compound & space group & case & theory & remark & result \\
\hline
hexagonal perovskite cesium magnesium chloride & - & - & PET-OMat-S+D3(BJ) (machine-learned potential) & - & average volume per atom 28.1 Å³ per atom \\
AsBrMo & P-6m2, #187 & - & LDA & - & density of states within about 0.2 eV of the Fermi energy 0.991 states/eV per atom \\
SnSiO4 & P21 & +3.6% shear strain between [100] and [010] & MACE-MPA-0 (machine-learned potential) & - & ΔE vs. the undeformed cell 1.322 meV per atom; shear stress 0.746 GPa \\
InBP2 & P-6m2 & - & rev-vdW-DF2 & - & theoretical density 3.369 g/cc; mean NN distance 2.243 Å; a-axis length 3.885 Å; unit-cell parameter c 7.072 Å; ⟨d$_{NN}$⟩ (In site, 3-fold coordination) 2.243 Å \\
Mo$_2$S$_3$Se & P3m1, #156 & +2.4% [11-20] uniaxial strain & PBE+D3(BJ) & - & average lateral strain -0.455 % \\
HfN$_8$Si$_5$ & Pm, #6 & - & PBE & - & effective mass of electrons 0.92 m_e \\
Ge$_3$Si$_3$Sn$_2$ & Cm, #8 & - & GFN1-xTB (tight binding) & - & G$_H$ 31.31 GPa; VRH Young's modulus 82.29 GPa; Voigt-Reuss-Hill Poisson ratio ν$_{VRH}$ 0.314; H$_V$ (empirical estimate) 4.728 GPa; longitudinal acoustic velocity (polycrystalline average) 5.082 km/s; transverse acoustic velocity v$_T$ in polycrystalline form 2.646 km/s \\
molybdenum diselenide & - & two-dimensional (2D) nanosheet, uniaxially strained by +1% along a shortest lattice vector & Stillinger-Weber (force field) & - & ΔE vs. the undeformed cell 1.013 meV per atom; 2D uniaxial stress σ (positive in tension) 1.018 N/m \\
InO$_3$Sc & P6$_3$/mmc, #194 & -1% biaxial strain parallel to (0001) & PBEsol & - & perpendicular strain ε$_⊥$ along the (0001) normal 0.728 % \\
In$_3$Ni$_2$Pd & Cmmm, #65 & +1% biaxial strain parallel to (001) & PBEsol & - & density of states within about 0.2 eV of the Fermi energy 0.511 states/eV per atom; ΔE vs. the undeformed cell 2.727 meV per atom; mean biaxial stress (tension positive) 2.361 GPa \\
B2 MnNi & - & - & PBEsol & - & Voigt-Reuss-Hill Poisson ratio ν$_{VRH}$ 0.381 \\
Al$_3$Cu$_3$MoNb & Pm, #6 & - & PET-MAD-S 1.6 (machine-learned potential) & without LO-TO splitting & highest-frequency Γ mode without LO–TO splitting 373 cm-1 \\